DFT results

CaMg$_2$Au$_3$ (P4/mmm) | HSE06 | formation energy -0.62 eV per atom
Mg$_2$MoO$_5$ (Cmcm) | HSE06 | formation energy -2.33 eV per atom